DFT results

compound & space group & system & method & remark & result & experiment \\
\hline
Na2In2ZrS6 & C2/m & - & DFT (r2SCAN) & - & electron effective mass for density of states calculations 2.7 m_e; effective density of states in the conduction band at 300 K 1.1e+20 cm^-3; CB1–CB2 separation 0.90 eV; hole effective mass m$_{p}$* 1.3 m_e; hole density-of-states effective mass 3.7 m_e; valence-band effective DOS at 300 K 1.8e+20 cm^-3 & - \\
SnCrV$_{6}$ & #200 & - & DFT (r2SCAN) & - & mean V spin magnetic moment including the spin polarization it induces 0.37 μB; mean Cr spin magnetic moment including the spin polarization it induces 2.15 μB & - \\
Zr$_{3}$Hf$_{2}$YN$_{6}$ & #12 & - & DFT (r2SCAN) & - & electric field gradient V$_{zz}$ at Y -2.12 ×10²¹ V/m²; EFG asymmetry (Y) 0.01; electric field gradient V$_{zz}$ at Hf 2.07 ×10²¹ V/m²; EFG asymmetry (Hf) 0.97; magnitude of the Hf quadrupole coupling constant 169 MHz; highest-frequency Hf NQR line 32.4 MHz & - \\
ZnCu$_{5}$Mg$_{4}$ & #123 & - & DFT (r2SCAN) & - & mean Bader atomic volume of magnesium 5.8 Å3; mean Bader atomic volume of copper 21.9 Å3; mean Bader atomic volume of zinc 13.4 Å3 & - \\
KCrO$_{3}$F (potassium fluorochromate) & #1 & - & DFT (r2SCAN) & - & energy above the convex hull 0.0 meV/atom; cohesive energy (E$_{coh}$) 4.48 eV atom⁻¹; ρ 2.73 g cm⁻³ & KCrO3F (tetragonal, I41/a): density 2.66 g/cm³ (single crystal) \\
Cs2CuBr3Cl & Immm & - & r2SCAN+rVV10 & - & shortest Cu–Br bond length 2.49 Å; shortest Cu–Cl bond length 2.58 Å; shortest Cs–Br bond length 3.51 Å & - \\
Ru$_{2}$Sc$_{2}$Si$_{2}$C & #12 & - & DFT (r2SCAN) & - & cell volume per atom 15.2 Å3/atom & - \\
Ba5Ru2O9Br2 & P63/mmc & 99Ru Mössbauer spectrum & DFT (r2SCAN) & - & isomer shift at Ru nuclei with respect to a metallic Ru absorber 0.06 mm/s; electric quadrupole interaction parameter eQV_zz for ruthenium -0.07 mm/s; electric field gradient V$_{zz}$ at Ru -0.95 ×10²¹ V/m²; EFG asymmetry (Ru) 0.09 & - \\
In$_{5}$Pt$_{2}$Y & #71 & - & DFT (r2SCAN) & - & hyperbolic bandwidth 0.00 eV; interband ε$_{2}$ averaged over 800–2500 nm 39 & - \\
Pd$_{2}$RbCsO$_{4}$ & #38 & - & DFT (r2SCAN) & - & cell volume per atom 22.8 Å3/atom & - \\
Ca4Pt2Zn3 & C2/m & - & DFT (r2SCAN) & - & second-order elastic constant C$_{44}$ 27.9 GPa; second-order elastic constant C$_{55}$ 21.0 GPa; second-order elastic constant C$_{66}$ 31.0 GPa; second-order elastic constant C$_{15}$ -4.8 GPa; second-order elastic constant C$_{25}$ -4.6 GPa; second-order elastic constant C$_{35}$ 7.4 GPa & - \\
AgRaTeF & #129 & - & r2SCAN+rVV10 & - & energy above the convex hull 0.0 meV/atom; cohesive energy (E$_{coh}$) 4.21 eV atom⁻¹; ρ 7.72 g cm⁻³; energy of formation including the spin-orbit interaction -2.145 eV atom⁻¹ & - \\
TaAgAu2 & P4/mmm & - & DFT (r2SCAN) & - & worst-axis resistivity scaling figure of merit ρ$_{0}$ × λ 12.5 ×10⁻¹⁶ Ω m² & - \\
NpCdKCl$_{6}$ & #163 & - & r2SCAN+U & - & electric field gradient V$_{zz}$ at K -0.123 ×10²¹ V/m²; EFG asymmetry (K) 0.00; magnitude of the K quadrupole coupling constant 0.180 MHz; highest-frequency K NQR line 0.090 MHz; electric field gradient V$_{zz}$ at Cd 0.46 ×10²¹ V/m²; EFG asymmetry (Cd) 0.00 & - \\
Bi$_{2}$Y$_{4}$SbAs & #10 & - & r2SCAN+rVV10 & - & ε$_{2}$ at 3 eV excluding the intraband (Drude) term 14; ε$_{2}$ at 5 eV excluding the intraband (Drude) term 10 & - \\
Ba(H$_{2}$PO$_{2}$)$_{2}$ (barium hypophosphite) & #68 & - & r2SCAN+rVV10 & elastically unstable & second-order elastic constant C$_{11}$ 63.8 GPa; second-order elastic constant C$_{12}$ 16.8 GPa; second-order elastic constant C$_{13}$ 18.1 GPa; second-order elastic constant C$_{22}$ 16.9 GPa; second-order elastic constant C$_{23}$ 9.1 GPa; second-order elastic constant C$_{33}$ 52.4 GPa & - \\